Simulation summary

optB88-vdW//rev-vdW-DF2 predicts that the reaction Hf(MeCp)2* + H* → Hf(MeCp)* + MeCpH* on Hf/N-terminated HfN(100) (MeCpH: 1-methylcyclopentadiene) (remark: this method puts whole depositions too far uphill) has a reaction energy (each species adsorbed separately) of 0.77 eV. RPBE + transition-state theory with a kT/h prefactor predicts that a Si₂Ge≡Si• defect at the SiO₂/Si₀.₇₅Ge₀.₂₅(110) interface, Si₀.₇₅Ge₀.₂₅ pseudomorphic to Si (0.8 Å into the Si0.75Ge0.25 from interface 2, total charge 0, reaction: Si• + HF → Si-F + H) (remark: one path at one site in one model; the released atom ends up bonded, not free; not checked against measurements) has a log10 of the zero-point-corrected forward rate per second (at 125 °C) of -0.4, a log10 of the zero-point-corrected forward rate per second (at 400 °C) of 5.3, a log10 of the zero-point-corrected reverse rate per second (at 125 °C) of -0.2 and a log10 of the zero-point-corrected reverse rate per second (at 400 °C) of 5.4. transition-state theory with Eckart tunneling on ωB97M-V//ωB97X-D3(BJ) predicts that the gas-phase protolysis MoH2Cp2 + CH3CH2OH → MoH(CH3CH2O)Cp2 + H2 (remark: this method missed its lab check on rates) has a log10 of the rate constant in cm³ molecule⁻¹ s⁻¹ (100 °C, high-pressure limit) of -46.0, a log10 of the rate constant in cm³ molecule⁻¹ s⁻¹ (200 °C, high-pressure limit) of -39.5, a log10 of the rate constant in cm³ molecule⁻¹ s⁻¹ (300 °C, high-pressure limit) of -35.1 and a log10 of the rate constant in cm³ molecule⁻¹ s⁻¹ (400 °C, high-pressure limit) of -32.0. ωB97M-V/SMD//B3LYP-D4 predicts that the second transition state of NH₂O⁻-induced Ge-Ge bond cleavage in the Ge cluster model Ge(OH)₃-GeH₃ in aqueous solution (3 further explicit waters, etchant at 1 mol/L, associative path; at this point: Ge-Ge breaks) has a Ge-Ge Wiberg bond order (bond to the leaving group) of 0.16, an intrinsic atomic orbital charge on the central Ge of 1.71 e and an intrinsic atomic orbital charge on the leaving Ge of -0.36 e. r²SCAN predicts that Os on Al's site in wurtzite AlN in P63mc (net spin 2 μB at charge +3 and 1 μB at charge +2) (remark: such values missed their lab check) has an emission width at 0 K (electron capture at charge +3) of 0.45 eV. LAK on r2SCAN geometries gives an O atom (bonded to 3 Ga; 2.81 Å from the defect) at an O vacancy (charge +2; the missing O was bonded to 3 Ga; nearest metals Ga at 1.9 Å, Ga at 1.9 Å, Ga at 2.0 Å, Ga at 3.5 Å and Ga at 3.6 Å) in amorphous In-Ga oxide (In:Ga = 1:5) (remark: such values missed their lab check; a learned potential made the glass) a quadrupole coupling C_Q of ¹⁷O of 5.68 MHz. r²SCAN predicts that a scandium–strontium defect pair (ScHf–SrHf) in ordered Hf₀.₅Zr₀.₅O₂ in Pc, no. 7 (ferroelectric orthorhombic phase with alternating (001) planes of Hf and Zr, q = -1) has a Bader charge of O (mean over 2 atoms 3.0 Å from the defect's centre) of -1.33 e, a Bader charge of O (mean over 2 atoms 3.5 Å from the defect's centre) of -1.33 e, a Bader charge of O (one atom 3.7 Å from the defect's centre) of -1.33 e, a Bader charge of O (one atom 3.8 Å from the defect's centre) of -1.35 e and a Bader charge of O (mean over 2 atoms 4.2 Å from the defect's centre) of -1.33 e. HSE06 gives a gadolinium-for-gallium substitution (GdGa) in luzonite-type Ga₀.₇₅Al₀.₂₅As (alloy with ordered site occupancies) a distance from the Gd atom to its nearest neighbour, As (charge 0) of 2.75 Å and a displacement of the Gd atom from the lattice site (charge 0) of 0.06 Å. LAK on r2SCAN geometries predicts that an O atom (neighbours Zn at 1.95 Å (which has 5 O), Ga at 2.06 Å (5 O), In at 2.10 Å (5 O), In at 2.21 Å (6 O); 2.57 Å from the defect) at an O vacancy with one H 2.9 Å away (charge 0; as H on metal; the missing O was bonded to 3 In and 1 Ga; the metals nearest to the vacant site are In at 1.8 Å, In at 2.2 Å, Ga at 2.2 Å, In at 3.4 Å and In at 3.6 Å) in non-crystalline InGaZnO₄ (remark: a learned potential made the glass; it may ionize in a larger cell; this form is never the stable one in HSE06) has a net s spin on the atom (in its PAW sphere) of 0.004 electrons and a net p spin on the atom (in its PAW sphere) of 0.049 electrons. HSE06 on r2SCAN geometries gives an In atom (bonded to 5 O; 2.97 Å from the defect) at an O vacancy holding one H (charge +1; as H on metal; the missing O was bonded to 2 In and 2 Zn; nearest metals Zn at 1.8 Å, Zn at 2.0 Å, In at 2.1 Å, In at 3.0 Å and In at 3.7 Å) in amorphous In-Zn oxide (In:Zn = 2:1) (remark: such values missed their lab check, which had only other elements; a learned potential made the glass; includes a lasting rearrangement of the glass) a quadrupole coupling C_Q of ¹¹⁵In of 200 MHz. ωB97X-D3(BJ) gives the gas-phase protolysis Co(acac)2 + (CH3)3CNH2 → Co((CH3)3CNH)(acac) + Hacac (Hacac: acetylacetone (enol), acac: acetylacetonate) a Co-N distance (new bond in the first product) of 1.82 Å, a Co-N Mayer bond order (new bond in the first product) of 0.97, a Hirshfeld charge on the Co in the first product of 0.41 e, a H-O distance (new bond in the second product) of 1.01 Å and a H-O Mayer bond order (new bond in the second product) of 0.86. RPBE-D3//r2SCAN+rVV10 predicts that AlEt3 adsorbed on hydroxylated wurtzite ZnO(0001), with 5.6 bridging OH per nm² (coverage 0.92 per nm², intact) (remark: not checked against measurements; the slab has an unscreened polarization field; counts from the monomer, though the vapour can be largely dimers; at best metastable, as a reacted form is lower in r2SCAN+rVV10; a bond of the surface opens) has an adsorption energy (negative if bound) of -2.60 eV. HSE06 gives V_O near an interface of ZrO₂/SiO₂/Si(001) (second SiO₂/ZrO₂ interface (3), 2.3 Å into the amorphous SiO₂, at a site bonded to 2 Si) (remark: one site in one model) a net spin moment (charge state +2) of 0.00 μB and a shortest distance across the vacancy, Si-Si (charge state +2) of 6.19 Å. PBEsol ΔSCF on r2SCAN+rVV10 geometries gives a W atom (bonded to 6 F, and to Co of the surface) of intact adsorbed WF6 on bare Co(0001) (coverage 1.19 per nm²) (remark: its lab check passed, but had no case like this; partly dissociated, with a bond stretched by over 18%; its calibration, in a metal, may not carry over; about the mean of a spin-split line; less sure for a transition metal in a compound) a core-level W 4f7/2 binding energy (from the Fermi level, calibrated to one measured line) of 33.90 eV. ωB97M-V/SMD//B3LYP-D4 predicts that the aqueous cleavage of the Si-H bond of Si-H on the dimer of a nine-atom cage cut from Si(100) and capped with H (a cluster model of silicon) by F⁻ with NH4⁺ (extra explicit H2O: 3, etchant: 1 mol/L, preassociated, mechanism: associative) (remark: this method missed its lab check) has a Gibbs energy of the reactant complex relative to the separated reactants (25 °C) of 28.0 kJ/mol, a Gibbs energy of the first transition state relative to the separated reactants (Si-F forms, 25 °C) of 65.4 kJ/mol, a Gibbs energy of the intermediate relative to the separated reactants (adduct, 25 °C) of 55.9 kJ/mol, a Gibbs energy of the second transition state relative to the separated reactants (Si-H breaks and H transfer, 25 °C) of 121.3 kJ/mol and a Gibbs energy of the product complex relative to the separated reactants (25 °C) of -8.6 kJ/mol. a mean-field microkinetic model on r2SCAN+rVV10//rev-vdW-DF2 (worse than guessing on published processes) predicts that AB-type thermal Ru ALD on Ru(101̄5) (A = Ru(EtPh)(chd), B = H₂) (doses: 10 Pa for 2 s then 100 Pa for 10 s, with 5 s purges, PhEt: ethylbenzene, chd: 1,3-cyclohexadiene) (remark: this model missed its lab check; every site acts as a step edge in the model; the precursor already loosens a ligand as it lands; the model has no sink for the precursor's carbon, so any that stays limits growth; unlimited, CVD-like growth from an endless supply of gas, with solid C favoured) has a net Ru growth per cycle (400 °C) of 32 atoms/nm².